DFT results

Task: estimate the r²SCAN+U result for NiMnIn₂O₆ in P2₁/c.
Answer: mean Bader charge (Ni) 1.35 e, mean Bader charge (Mn) 2.00 e, mean Bader charge (In) 1.98 e and mean Bader charge (O) -1.22 e

Task: estimate the DFT (r2SCAN) result for TaMoPt6 in Pmm2.
Answer: unscreened plasma energy of free electrons 3.34 eV, least unscreened plasma energy over polarisations 1.96 eV, sunlight absorbed by an opaque piece 39 %, daylight through a 10 nm film 13 %, width of hyperbolic range 0.00 eV and mean interband ε2 from 800 to 2500 nm 42